Compound & Symmetry & System & Method & Remark & Result & experiment \\
\hline
Ba₂ZnB₆O₁₂ & P1̄, triclinic & - & r2SCAN meta-GGA & - & one-dimensional r.m.s. amplitude of vibration of barium atoms at 0 K 0.039 Å; one-dimensional r.m.s. amplitude of vibration of zinc atoms at 0 K 0.046 Å; one-dimensional r.m.s. amplitude of vibration of boron atoms at 0 K 0.057 Å; one-dimensional r.m.s. amplitude of vibration of oxygen atoms at 0 K 0.063 Å & - \\
palmierite (lead potassium sulfate) & - & - & r2SCAN meta-GGA & - & electronic part of the relative permittivity (ε$_{el}$) 2.84; index of refraction 1.69; Δn 0.084; electronic zero-frequency reflectivity R(0) 0.065; electronic polarizability volume 16.5 Å³ per formula unit; maximum polar-mode LO frequency ω$_{LO}$ 1169 1/cm & refractive index 1.712 (palmierite, at 589 nm) \\
Bi$_{2}$MgSnO$_{6}$ & R3, #146 & n-type carriers & HSE06 + spin-orbit coupling & - & S at carrier concentration 1e+18 cm⁻³ and T = 600 K -658 μV K⁻¹; S at carrier concentration 1e+19 cm⁻³ and T = 600 K -460 μV K⁻¹; S at carrier concentration 1e+20 cm⁻³ and T = 600 K -267 μV K⁻¹; S at carrier concentration 1e+21 cm⁻³ and T = 600 K -97 μV K⁻¹ & - \\
SrZn(OH)4·H2O & P-1 & - & r2SCAN meta-GGA & - & mean Sr on-site force constant 123 N/m; mean Zn on-site force constant 199 N/m; mean O on-site force constant 388 N/m; mean H on-site force constant 260 N/m & - \\
Ba$_{2}$Zn$_{7}$F$_{18}$ & P$\bar{1}$, #2 & holes & r²SCAN + spin-orbit coupling & The holes are so heavy that they may hop rather than move in bands, which the calculation assumes & S at carrier concentration 1e+18 cm⁻³ and T = 900 K 853 μV K⁻¹; S at carrier concentration 1e+19 cm⁻³ and T = 900 K 654 μV K⁻¹; S at carrier concentration 1e+20 cm⁻³ and T = 900 K 456 μV K⁻¹; S at carrier concentration 1e+21 cm⁻³ and T = 900 K 257 μV K⁻¹ & - \\
ZnAlON & Pca2$_{1}$, #29 & - & r2SCAN meta-GGA & signs depend on the cell's orientation & electronic term of the EO tensor element r$_{33}$ 1.05 pm/V; electronic term of the EO tensor element r$_{23}$ -0.03 pm/V; electronic term of the EO tensor element r$_{13}$ 0.10 pm/V; electronic term of the EO tensor element r$_{42}$ -0.03 pm/V; electronic term of the EO tensor element r$_{51}$ 0.10 pm/V & - \\
ordered SnTe₀.₂₅Se₀.₂₅S₀.₅ & P2/m & - & r²SCAN+rVV10 & has imaginary modes; without LO-TO splitting & ω$_{max}$(Γ) 170 1/cm & - \\
monoclinic lithium metaborate & - & - & r2SCAN meta-GGA & - & strongest IR peak position 1143 1/cm; I$_{IR}$ of the strongest band 1029 km/mol; sum of IR intensities 3067 km/mol; maximum polar-mode LO frequency ω$_{LO}$ 1604 1/cm & - \\